When conversion of surface-bound cyclo[C(C(CH₂)₂)CH(O)CHC(CH)CHCH] to cyclo[C(C(CH₂)₂)CH(O)CHC(C)CHCH] by O adatoms, with OH* as co-product, on Ru(0001) is calculated with harmonic transition-state theory on r2SCAN+rVV10//rev-vdW-DF2 (remark: the same calculation in rev-vdW-DF2 missed its lab check on barriers), the log10 of the forward rate constant in s⁻¹ (200 °C, per site at unit coverages) is -2.1, the log10 of the forward rate constant in s⁻¹ (300 °C, per site at unit coverages) is 0.6, the log10 of the forward rate constant in s⁻¹ (400 °C, per site at unit coverages) is 2.5 and the log10 of the backward rate constant in s⁻¹ (300 °C, per site at unit coverages) is 4.7.

We ran DFT (r2SCAN) on a Ge dangling bond (backed by two Si and one Ge) with added H near the interface of SiO2 on relaxed Si0.5Ge0.5(001) (0.5 Å into the Si0.5Ge0.5 from interface 2) (remark: one site in one model; a lower structure may be missing; the same calculation in HSE06 missed its lab check) and found that its binding energy (positive if bound) relative to interstitial H 8.6 Å into the Si0.5Ge0.5 (Fermi level at the VBM of Si0.5Ge0.5) is 2.16 eV, its binding energy (positive if bound) relative to interstitial H 8.6 Å into the Si0.5Ge0.5 (Fermi level at mid-gap of Si0.5Ge0.5) is 1.93 eV and its binding energy (positive if bound) relative to interstitial H 8.6 Å into the Si0.5Ge0.5 (Fermi level at the CBM of Si0.5Ge0.5) is 1.33 eV.

We ran DFT (r2SCAN) on a Zn atom (bonded to 5 O; 3.22 Å from the defect) at interstitial H (charge -1; as H on metal; nearest metals In at 1.9 Å, In at 1.9 Å, Ga at 2.8 Å, Ga at 2.9 Å and In at 3.2 Å) in amorphous In-Ga-Zn oxide (In:Ga:Zn = 4:2:3) (remark: not checked against measurements; a learned potential made the glass; usually not the lowest form at this charge; without the cell's charged background, about 0.2 eV higher per unit of positive charge; with the core hole its sign may differ) and found that its initial-state Zn 1s binding-energy shift (relative to its element's mean in the defect-free film) is -0.90 eV and its initial-state Zn 1s binding-energy shift (relative to the same atom without the defect) is -0.04 eV.

We ran optB88-vdW//rev-vdW-DF2 on cyclo[CH2CH2CH2CH2CH2] adsorbed on Si-terminated NbSi2(10-12) (remark: the same calculation in rev-vdW-DF2 missed its lab check on binding energies) and found that its harmonic free energy of adsorption at 10 Pa (200 °C) is 0.61 eV, its harmonic free energy of adsorption at 10 Pa (300 °C) is 0.84 eV and its harmonic free energy of adsorption at 10 Pa (400 °C) is 1.07 eV.